r2SCAN meta-GGA gives an In atom (bonded to 6 O; 3.64 Å from the defect) at interstitial H (charge -1; as H on metal; nearest metals In at 1.8 Å, In at 1.9 Å, In at 2.6 Å, Zn at 3.2 Å and In at 3.6 Å) in InGaZnO₄ (amorphous, quench rate = 270 K/ps) (remark: such values missed their lab check, which had only other elements; a learned potential made the glass; usually not the lowest form at this charge) a ¹¹⁵In quadrupolar coupling constant C_Q of -118 MHz and an EFG tensor asymmetry of 0.68.